Calculated properties

non-crystalline InGaZnO4 formed by cooling at 3 kelvin per picosecond, O atom (bonded to 3 In and 1 Ga at 1.89 to 2.30 Å), pristine structure from quench run 5 by r²SCAN with semicore states (remark: such values missed their lab check; a learned potential made the glass) → nuclear quadrupole coupling constant C_Q of ¹⁷O -2.04 MHz